First-principles data

Calculations on a substitutional manganese impurity at the copper site in copper oxide Cu₂O (space group Pn-3m) with r²SCAN with HSE06 band edges (remark: further charges may be stable) yield a (+/0) donor level above the valence band of 1.44 eV and a (+/0) donor level below the conduction band of 0.59 eV. With r2SCAN, we obtain for Ti₀.₅Cu₀.₂₉B₀.₂₁ amorphous alloy (remark: a learned potential made the glass; the density missed its lab check) a mean coordination by solid-angle shells of 11.857 and a mean bond length by solid-angle shells of 2.64 Å. Calculations on intermetallic W₃MnIr₄ (space group I4/mmm) with r2SCAN yield a V_zz(Ir) of 1.43 ×10²¹ V/m² and an EFG asymmetry parameter η at the Ir site of 0.85. With r2SCAN, we obtain for the yttrium iridium oxide Y₃IrO₇ (space group Cmcm) a V_zz(Ir) of 21.6 ×10²¹ V/m², an EFG asymmetry parameter η at the Ir site of 0.85, a magnitude of the Ir quadrupole coupling constant of 426 MHz and a highest nuclear quadrupole resonance frequency of iridium of 237 MHz. Calculations on an oxygen divacancy in monoclinic Ga₂O₃ with r2SCAN (remark: v_O–v_O(+4) is lower with its parts further apart) yield a metastable (4+/3+) transition level above the valence band of 1.45 eV. Calculations on Ir-193 Moessbauer spectrometry of potassium rhodium iridium selenide K₄RhIr₃Se₈ (space group R-3m) with r2SCAN yield an Ir quadrupole splitting of 1.35 mm/s, a V_zz(Ir) of 8.67 ×10²¹ V/m² and an EFG asymmetry parameter η at the Ir site of 0.19. With r2SCAN, we obtain for Mn6NiPt (space group P4/mmm) a V_zz(Pt) of -0.40 ×10²¹ V/m² and an EFG asymmetry parameter η at the Pt site of 0.00. With r²SCAN+rVV10, we obtain for the sodium lithium mercury chloride Na₂LiHgCl₅ (space group Cmc2₁) a V_zz(Hg) of -10.6 ×10²¹ V/m² and an EFG asymmetry parameter η at the Hg site of 0.24. With r²SCAN+rVV10, we obtain for Fd-3m LaNi2(111) on P63/mmc Be(0001) a Φ(LaNi₂) − Φ(Be) of -2.30 eV. Calculations on the manganese titanium oxide Mn₂Ti₃O₈ (space group C2/m) with r²SCAN+U yield an rms vibrational amplitude of Mn in the a direction at 298 K of 0.082 Å, a u_rms(Mn) along b at 298 K of 0.083 Å, a r.m.s. amplitude of thermal vibration of Mn along the c-axis at T = 298 K of 0.089 Å, an rms vibrational amplitude of Ti in the a direction at 298 K of 0.091 Å, a u_rms(Ti) along b at 298 K of 0.073 Å and a r.m.s. amplitude of thermal vibration of Ti along the c-axis at T = 298 K of 0.076 Å. Calculations on a randomly substituted solid solution of (Bi₀.₃₆₆₅As₀.₆₃₃₅)₂Te₃ (space group R-3m) with HSE06 yield a calculated direct band gap of 0.89 eV and a calculated bandgap bowing coefficient b of -0.22 eV. With r2SCAN, we obtain for Na₂BSO₄F₃ (space group P-1) (temp. 300 K) a heat-capacity-weighted anharmonic linewidth (% of frequency) of 5.2. With r2SCAN, we obtain for Ba7PtAu3 (space group Cm) a V_zz(Pt) of 13.0 ×10²¹ V/m² and an EFG asymmetry parameter η at the Pt site of 0.39. Calculations on holes in G-La2Si2O7 (space group P21/c) with r²SCAN with spin–orbit coupling (remark: The holes are so heavy that they may hop rather than move in bands, which the calculation assumes) yield a (PF/τ)_max (300 K) of 7.6 ×10¹⁰ W/(m K² s) and a (PF/τ)_max (600 K) of 7.7 ×10¹⁰ W/(m K² s). With r²SCAN+rVV10 shifted to the HSE06 gap, we obtain for the potassium barium chloride KBa₄Cl₁₀ (space group C2/m) an α_dir(589 nm) of 4.7 per μm. With r2SCAN, we obtain for intermetallic Sr₃Pd₂Ga₉ (space group Immm) a bulk modulus B_0 of 51 GPa. With r2SCAN, we obtain for Sr3Ta4O12 (space group Im-3) a solar energy absorption of an opaque layer of 47 % and a fraction of daylight transmitted by a 10-nm-thick film of 98 %. With r²SCAN with HSE06 band edges, we obtain for a substitutional sulfur impurity at the oxygen site in rutile GeO₂ (under the most favorable growth conditions for the defect) (remark: further charges may be stable) a ΔE_f(q = +1) with the Fermi energy at the VBM of 2.21 eV. With r²SCAN with spin–orbit coupling, we obtain for PaZrMoO6 (space group P-31c) a magneto-crystalline anisotropy energy density K_MCA of 0.74 MJ/m³ and an E_MAE of 0.55 meV per magnetic atom. With r2SCAN, we obtain for alpha-P₃N₅ (space group C2/c) a polaron mass for electrons of 1.8 m₀. Calculations on Mo₃WTe₂Se₆ (space group P3m1) with HSE06 with spin–orbit coupling yield a ratio of c-axis electrical conductivity to relaxation time at 900 K without doping of 0.0039 ×10¹⁸ per Ω m s. With r²SCAN+U+rVV10, we obtain for the iron osmium chloride Fe₂OsCl₈ (space group P-1) a nearest-neighbour Os–Cl distance of 2.30 Å and a nearest-neighbour Fe–Cl distance of 2.33 Å. With r²SCAN with spin–orbit coupling, we obtain for p-type carriers in monoclinic BaSi₂O₅ (remark: The holes are so heavy that they may hop rather than move in bands, which the calculation assumes) a (PF/τ)_max (300 K) of 2.8 ×10¹⁰ W/(m K² s) and a (PF/τ)_max (600 K) of 4.6 ×10¹⁰ W/(m K² s). With r2SCAN, we obtain for the rubidium mercury fluoride Rb₃Hg₂F₇ (space group I4/mmm) a V_zz(Hg) of -6.60 ×10²¹ V/m², an EFG asymmetry parameter η at the Hg site of 0.00, a magnitude of the Hg quadrupole coupling constant of 61.7 MHz and a highest nuclear quadrupole resonance frequency of mercury of 30.9 MHz. With r²SCAN+rVV10 and r²SCAN, we obtain for TiO(IO3)2 (space group Cmc21) a polaron mass for electrons of 2.5 m₀. Calculations on ordered Hf₀.₅Ti₀.₅Au₃ (space group Pmm2) with r2SCAN yield a V_zz(Hf) of -0.81 ×10²¹ V/m², an EFG asymmetry parameter η at the Hf site of 0.31 and a magnitude of the Hf quadrupole coupling constant of 66.2 MHz. With r2SCAN, we obtain for Au-197 Moessbauer spectrometry of intermetallic CeAuSn (space group P6₃mc) an Au quadrupole splitting of 1.04 mm/s, a V_zz(Au) of 9.78 ×10²¹ V/m² and an EFG asymmetry parameter η at the Au site of 0.00. Calculations on TlTi₂P₃O₁₂ (space group R-3c) (temp. 300 K) with r2SCAN yield a lattice thermal conductivity along the a axis of 1.9 W m-1 K-1 and a lattice contribution to the b-axis thermal conductivity of 1.9 W m-1 K-1. With HSE06, we obtain for a complex of a substitutional barium impurity at the hafnium site and a substitutional carbon impurity at the oxygen site in monoclinic HfO₂ (space group P2₁/c) a binding energy of the complex (E_F at midgap, energy released on pairing) of 3.42 eV and a binding energy of the complex (E_F at the CBM, energy released on pairing) of -1.74 eV. Calculations on the lanthanum iridium silicide LaIr₄Si₂ (space group P4₂/mnm) with r2SCAN yield a magnitude of the Ir quadrupole coupling constant of 244 MHz, a highest nuclear quadrupole resonance frequency of iridium of 123 MHz and an EFG asymmetry parameter η at the Si site of 0.11. Calculations on the barium cobalt rhodium phosphide BaCoRhP₂ (space group I-4m2) with r²SCAN with spin–orbit coupling yield an orbital moment μ_L of Co for spins parallel to the c axis of 0.028 μ_B and an orbital magnetic moment of cobalt with spins along [110] of 0.040 μ_B. With r2SCAN, we obtain for Au-197 Moessbauer spectrometry of intermetallic YRh₂Au (space group P4/mmm) an Au quadrupole splitting of -1.56 mm/s, a V_zz(Au) of -14.7 ×10²¹ V/m² and an EFG asymmetry parameter η at the Au site of 0.00.